Simulation summary

compound & symmetry & system & functional & remark & vacuum work function [eV] \\
\hline
Ir2MnTe6 & - & (010)-oriented film, thickness ≈ 8 Å, indices referred to the ordered cell & DFT-PBEsol & - & 4.8 \\
Sc3ZnAl3Ge2 & P-62m & (10-10) surface, slab thickness = 5.9 Å & DFT (r2SCAN) & doubtful & 3.3 \\
niobium(IV) fluoride & I4/mmm & isolated sheet, N = 3 layers & optPBE-vdW & - & 5.5 \\
Si2C & I-4m2 & (100) surface, 4.9 Å film & r²SCAN+rVV10 & - & 5.2 \\